DFT results

PBEsol ΔSCF on r²SCAN+rVV10 geometries gives a surface O atom (bonded to H and 2 Al; donating an H bond to O; 2.4 Å below the adsorbate-free surface's top heavy atom) beside adsorbed atomic O on amorphous Al2O3 with a surface OH density of 7.2 nm⁻² (coverage 0.90 per nm²) (remark: one small patch, and a learned potential made the glass; the surface is metastable, as it has a lower form; at best metastable, as a reacted form is lower; a bond of the surface opens) an O 1s core-electron binding energy (CEBE) from the adsorbate-free substrate's vacuum level on a scale anchored to one measured line of 537.60 eV and an oxygen 1s core-electron binding energy shift (ΔCEBE) from the same level in the substrate of 1.56 eV.